DFT results

a free-standing (100) film of 6 cation layers cut from polar orthorhombic (Pca21) ZrO2 (polar axis c, at -1.5% biaxial strain, bare) was studied in r2SCAN+rVV10 (remark: not checked against measurements; the k-mesh can miss a band edge), where its ionization energy averaged over both surfaces equals 7.72 eV, its mean electron affinity of the two faces equals 3.59 eV and its calculated band gap (counting any surface states) equals 4.13 eV.
Within HSE06 on r2SCAN+rVV10 geometries, an unsupported (001) nanosheet comprising 6 cationic layers of orthorhombic Pca21-HfO2 (1×2 slab, polar c axis, 3 added F⁻ at the positive face and as many F on O sites at the negative face per 52 Å² cell) (remark: not checked against measurements; it may have no barrier to the lower form; only metastable; the k-mesh can miss a band edge) is found to have an ionization potential (IP) on the positive-polarization side of 8.41 eV, an ionisation energy I of the surface with negative bound charge of 8.98 eV, an EA of the positively polarized surface of 2.48 eV, an electron affinity (negative polarization face) of 3.06 eV and a calculated band gap (counting any surface states) of 5.93 eV.